Simulation summary

Compound  Symmetry  Theory  Result
Ga4Pd2RuY  R-3m, #166  r2SCAN meta-GGA  rigidity modulus 49.4 GPa; elastic modulus 130 GPa; Poisson's ratio ν 0.32; mass per unit volume 8.45 g/cm3; bulk modulus under hydrostatic loading 113 GPa; A^U 1.7
PuCe2S6  Immm, #71  r2SCAN meta-GGA  E_f -2.0 eV per atom
Cr2MnCoO6  R3, #146  r2SCAN+U  per-atom electron population of the occupied Co(3d) states 7.2; band center ε_3d − E_VBM of occupied Co states -2.82 eV; per-atom electron population of the occupied Mn(3d) states 4.8; band center ε_3d − E_VBM of occupied Mn states -4.54 eV; per-atom electron population of the occupied Cr(3d) states 4.1; band center ε_3d − E_VBM of occupied Cr states -2.41 eV
Ba2Ag7Ga2  C2/m  r2SCAN meta-GGA  DOS at EF 0.40 per eV per atom